Calculated properties

[r2SCAN+rVV10] AgSe₃Sn₂ in Immm, (1 1 0) face: surface formation energy = 0.5 J m-2
[r2SCAN+rVV10] BaLiTe₃Y in Cmcm, (0 1 1) face: surface formation energy = 0.5 J m-2
[DFT-r2SCAN] CoRu2B2 in P4/mbm, (221) surface: surface formation energy = 2.6 J m-2
[DFT-PBEsol] GeHfPt in Pnma, (2 1 0) face: surface formation energy = 1.6 J m-2
[DFT-r2SCAN] Cu₄MgSb in F4̄3m, (1 0 0) face, terminated at a different atomic plane: surface formation energy = 1.1 J m-2
[DFT-r2SCAN] AsHgLiO₄ in Cmcm, (0 1 0) face: surface formation energy = 0.3 J m-2
[r2SCAN+rVV10] SbTe2F6 in P-1, (111) surface: surface formation energy = 0.2 J m-2
[DFT-r2SCAN] arsenopyrite-type AsFeSe, (0 1 0) face, NSP calculation: surface formation energy = 1.1 J m-2
[DFT-r2SCAN] Rh3Pd in P4/mmm, (102) surface: surface formation energy = 2.1 J m-2
[r2SCAN+rVV10] BiSSbTe₂ in R3m, (011̄8) face: surface formation energy = 0.4 J m-2
[r2SCAN+rVV10] Na₂Se₃Sn₂ in P2₁/c, (0 1 1) face: surface formation energy = 0.4 J m-2
[DFT-r2SCAN] Nb4CuSi in P4/mcc, (201) surface: surface formation energy = 2.5 J m-2